Calculated properties

We ran r2SCAN+rVV10 on the reaction SiCl4(g) → SiCl3* + Cl* (dissociative adsorption) at two bonded surface atoms (bare Ge and bare Ge) on otherwise hydrogen-covered germanium (110) surface (surface cell area 1.36 nm²) and found that its length of the new Si-Ge bond in the product is 2.42 Å and its length of the new Cl-Ge bond in the product is 2.20 Å.

We ran scalar-relativistic CCSD(T) on the H + Fe system (two neutral atoms in free space) (lowest-lying state found, measured from the free-atom dissociation limit) (remark: not checked against measurements) and found that its interaction energy (0.6 Å apart) is 33.48 eV, its interaction energy (0.7 Å apart) is 18.92 eV, its interaction energy (0.8 Å apart) is 10.65 eV, its interaction energy (0.9 Å apart) is 5.655 eV and its interaction energy (1 Å apart) is 2.610 eV.

We ran PBEsol on an α-In2Se3-type monolayer of In2Se3 at the transition state of uniform reversal with its dipole like the polar form's (the polar form is taken with its fourfold metal below and sixfold above, in an applied vertical field D/ε0, positive upward, atoms held fixed) (remark: not checked against measurements) and found that its energy relative to its polar form at -2 V/nm is 46.11 meV per 5-atom cell, its energy relative to its polar form at -1 V/nm is 43.34 meV per 5-atom cell, its energy relative to its polar form at -0.4 V/nm is 41.72 meV per 5-atom cell, its energy relative to its polar form at 0 V/nm is 40.67 meV per 5-atom cell, its energy relative to its polar form at 0.4 V/nm is 39.63 meV per 5-atom cell and its energy relative to its polar form at 1 V/nm is 38.10 meV per 5-atom cell.

When the reaction Ni(PF3)* → Ni* + PF3* on Ni-terminated δ-Ni2Si(100) (axes b < a < c) is calculated with harmonic transition-state theory on r2SCAN+rVV10//rev-vdW-DF2 (remark: the same calculation in rev-vdW-DF2 missed its lab check on barriers), the log10 of the forward rate constant in s⁻¹ (200 °C) is 5.7, the log10 of the forward rate constant in s⁻¹ (300 °C) is 7.0, the log10 of the forward rate constant in s⁻¹ (400 °C) is 7.8 and the log10 of the backward rate constant in s⁻¹ (300 °C, per site at unit coverages) is 7.0.

When the [11̄0]-oriented step edge on the (110) face of RuAl (Pm3̄m, No. 221) (unreconstructed single-layer step, vicinal (3 3 1̄) surface, terrace width 8.9 Å, most stable edge termination in PBEsol at mid-range chemical potentials, lowest-coordinated atom 7-fold Al, excess of 0.5 Al atoms per period relative to bulk plus terraces, averaged over the 10-fold coordinated Al atoms (cutoff 3.09 Å)) is calculated with PBEsol, the outward displacement from the bulk site (normal to the vicinal surface) is -0.02 Å and the mean change in its bond lengths from the bulk is -0.6 %.

When H interstitial in amorphous In-Ga-Zn-O (In:Ga:Zn = 2:1:2) (EF − E_CBM = 0, Δμ = 0 with respect to ½H₂) is calculated with HSE06 (relaxed in HSE06) (remark: a learned potential made the glass; the activation energy is too high, to judge by measurements), the standard deviation over samples of the lowest formation energy plus long-range migration barrier (charge +1) is 0.12 eV.

When the gas-phase dissociation ZrEtCl3 → ZrCl3 + C2H5 is calculated with CCSD(T)//ωB97X-D3(BJ) (remark: not checked against measurements), the bond dissociation energy at 0 K is 2.85 eV.

When CHCO* dissociation into CH* and CO* on Ru(101̄1) is calculated with harmonic transition-state theory on r2SCAN+rVV10//rev-vdW-DF2 (remark: the same calculation in rev-vdW-DF2 missed its lab check on barriers), the log10 of the forward rate constant in s⁻¹ (200 °C) is 8.0, the log10 of the forward rate constant in s⁻¹ (300 °C) is 9.0, the log10 of the forward rate constant in s⁻¹ (400 °C) is 9.6 and the log10 of the backward rate constant in s⁻¹ (300 °C, per site at unit coverages) is -3.0.

When the gas-phase dissociative ionization e⁻ + ZrOF2 → ZrF2 + O⁺ + 2 e⁻ is calculated with CCSD(T)//ωB97X-D3(BJ) (remark: not checked against measurements; a ground state's spin is unsure), the thermochemical threshold energy at 0 K is 21.11 eV.

When OsSi (Pm3̄m, No. 221) (relaxed using the r2SCAN functional) is calculated with r2SCAN+SOC, the mean Fermi velocity is 10.4 ×10⁵ m/s.

When Au replacing In (Au_In) in InP (total magnetization (μB): 1 for q = -1, 0 for q = -2) is calculated with HISS (remark: such values missed their lab check), the vertical emission energy if radiative (electron capture at charge -1) is 0.58 eV, the vertical photoionization energy (electron release from charge -2) is 0.90 eV, the vertical emission energy if radiative (hole capture at charge -2) is 0.83 eV and the vertical photoionization energy (hole release from charge -1) is 1.14 eV.

We ran RPBE//rev-vdW-DF2 on NH* dissociation to H* and N* on Ru/Si-terminated RuSi(110) (CsCl structure) and found that its activation barrier from the adsorbed reactant is 1.42 eV.